DFT results

formula & space group & system & functional & density of states within about 0.4 eV of the Fermi level [states/eV per atom] \\
\hline
B20 NiSi & P213 & Cu substitutional on Ni, dopant: Cu, 25% & r2SCAN & 0.403 \\